DFT results

Crystal  Symmetry  Functional  Result
Sr$_{2}$Cu$_{2}$FeAlO$_{7}$  Ima2  r2SCAN+U  hole effective mass along the b axis 2.8 m0; c-axis hole effective mass 3.1 m0
K$_{2}$PaI$_{2}$Br$_{4}$  C2/m  r2SCAN+rVV10  electron density-of-states effective mass 5.4 m0; N$_{C}$ (300 K) 3.1e+20 per cm³; energy separation to the next conduction band of the same spin 0.00 eV; ΔE from CBM to opposite-spin CBM 0.51 eV; density of states effective mass of holes 22 m0; effective density of states at the valence band edge at 300 K 2.6e+21 per cm³